Computed values

Calculations on gallium(II) sulfide (space group Fm-3m) with PBE+D4 yield an electronic density of states near the Fermi level (within about 0.2 eV) of 0.412 states/eV per atom, an average Fermi velocity of 8.856 10⁵ m/s and an energy relative to the P63/mmc phase of 181.9 meV/atom.
With DFT-PBE, we obtain for ordered Sn1.5Ge0.5C (space group P3m1) an electronic density of states near the Fermi level (within about 0.2 eV) of 0.234 states/eV per atom.
Calculations on titanium monoxide (space group Pm-3m) with r2SCAN+rVV10 yield an electronic density of states near the Fermi level (within about 0.2 eV) of 0.819 states/eV per atom, a shear modulus (VRH average) of 33.74 GPa, a VRH Young's modulus of 96.44 GPa, a C11 of 274.0 GPa, a C12 of 204.2 GPa and a C44 of 33.00 GPa.
Calculations on HfMoTiN3 (space group Imm2) (+1% biaxial strain in the (001) plane) with DFT-PBE yield an electronic density of states near the Fermi level (within about 0.2 eV) of 0.419 states/eV per atom, a strain energy of 3.096 meV/atom and a mean in-plane normal stress in the tension-positive convention of 4.791 GPa.
With AM05, we obtain for AuAg3 (space group Cmmm) an electronic density of states near the Fermi level (within about 0.2 eV) of 0.281 states/eV per atom.
With RPBE, we obtain for TiRuNiAl (space group P4mm) an electronic density of states near the Fermi level (within about 0.2 eV) of 0.374 states/eV per atom.
With DFT-PBEsol, we obtain for CuZr (space group Cm) an electronic density of states near the Fermi level (within about 0.2 eV) of 0.979 states/eV per atom.
In the lab, unstrained FeCO3 (calcite type, R-3c) shows an ordered moment of 5 μB (for Fe, neutron diffraction). Calculations on calcite-type iron carbonate (+2% biaxial strain in the (11-20) plane) with DFT-r2SCAN yield an electronic density of states near the Fermi level (within about 0.2 eV) of 0.839 states/eV per atom, an electron spin polarization in an energy window around E_F of -100 % and a highest spin magnetic moment among all atomic sites of 3.675 μB.
With MS2, we obtain for ZrTi3Si4 (space group Pmm2) an electronic density of states near the Fermi level (within about 0.2 eV) of 0.431 states/eV per atom.
With DFT-PBEsol, we obtain for AgInAu2Sn (space group P3m1) an electronic density of states near the Fermi level (within about 0.2 eV) of 0.355 states/eV per atom.
With SCAN, we obtain for Ta6CN2 (space group C2/m) an electronic density of states near the Fermi level (within about 0.2 eV) of 0.401 states/eV per atom.
With DFT-PBEsol, we obtain for PtFeNi6 (space group Fm-3m) (+1.5% biaxial strain in the (001) plane) an electronic density of states near the Fermi level (within about 0.2 eV) of 1.159 states/eV per atom, an electron spin polarization in an energy window around E_F of -68.47 %, a highest spin magnetic moment among all atomic sites of 2.977 μB, a strain energy of 4.061 meV/atom and a mean in-plane normal stress in the tension-positive convention of 3.832 GPa.